α-cristobalite SiO2(101) surface with 4.9 single silanol groups/nm², reaction O-Al(NMe2)2* + H2O → O-Al(NMe2)(OH)* + HNMe2 (co-reactant's ligand exchange; following O-H* + Al(NMe2)3 → O-Al(NMe2)2* + HNMe2; the grafted Al is bonded to one O and one OH of the surface), simulation box cross-sectional area: 1.63 nm2 by r2SCAN+rVV10 (remark: not checked against measurements; includes a rearrangement after desorption; other bonds change too) → volatile by-product desorption energy -0.46 eV